Calculated properties

The (110) face of ordered Mg<sub>0.25</sub>Hg<sub>0.75</sub>S (P-43m) (terminated by a half layer of Hg<sub>2</sub>S<sub>2</sub> over MgHgS<sub>2</sub>, from the bulk band edges) was studied in r2SCAN+rVV10, where its VBM depth below vacuum equals 7.11 eV.
The (101) surface of RbNaTiO3 (C2/c) (ending in O over RbNaTiO, from the bulk band edges) was studied in HSE06, where its electron affinity χ equals 0.85 eV.
Magnesium replacing gallium (MgGa) in AgZn<sub>3</sub>GaS<sub>5</sub> (P1) (at (0.01, 0.19, 0.6) on Wyckoff site 1a, growth optimized to form this defect) was studied in r2SCAN with HSE06 band edges (remark: further charges may be stable), where its E<sub>f</sub>(q = +1, E<sub>F</sub> = E<sub>VBM</sub>) equals 1.11 eV, its E<sub>f</sub>(q = 0, E<sub>F</sub> = E<sub>VBM</sub>) equals 1.08 eV and its E<sub>f</sub>(q = -1, E<sub>F</sub> = E<sub>VBM</sub>) equals 1.46 eV.
The (100) face of pyrochlore yttrium dititanate (terminated by a half layer of Y<sub>2</sub>Ti<sub>2</sub> over O, from the bulk band edges) was studied in HSE06, where its VBM depth below vacuum equals 7.46 eV.
A random alloy of Sc<sub>0.25</sub>Y<sub>0.75</sub>Al<sub>3</sub> (Pm-3m) was studied in r2SCAN, where its E<sub>f</sub> equals -0.44 eV per atom.
The (11-20) face of Mg<sub>3</sub>In<sub>2</sub>Se<sub>6</sub> (R3) (terminated by MgSe over Mg<sub>2</sub>Se<sub>2</sub>, from the bulk band edges) was studied in HSE06, where its VBM depth below vacuum equals 6.20 eV.
A calcium vacancy (VCa) in Ca<sub>2</sub>Al<sub>2</sub>Hf<sub>2</sub>O<sub>9</sub> (Pbcn) (at the chemical potential limit most favorable to the defect) was studied in r2SCAN with HSE06 band edges, where its E<sub>f</sub>(q = +2, E<sub>F</sub> = E<sub>VBM</sub>) equals 3.34 eV, its E<sub>f</sub>(q = -1, E<sub>F</sub> = E<sub>VBM</sub>) equals 5.41 eV and its E<sub>f</sub>(q = -2, E<sub>F</sub> = E<sub>VBM</sub>) equals 7.36 eV.
Within r2SCAN with HSE06 band edges, Al on Zn's site in BaZnP2O7 (P-1) (in the growth that favours it most) is found to have an E<sub>f</sub>(q = +1, E<sub>F</sub> = E<sub>VBM</sub>) of -3.13 eV, an E<sub>f</sub>(q = 0, E<sub>F</sub> = E<sub>VBM</sub>) of 2.20 eV and an E<sub>f</sub>(q = -1, E<sub>F</sub> = E<sub>VBM</sub>) of 8.23 eV.